DFT results

body-centered cubic Au, (001) surface, 11.6 Å slab by GGA-PBE → mean NN distance 2.846 Å, film thickness (nucleus to nucleus) 9.820 Å, minimum nearest-neighbour distance 2.826 Å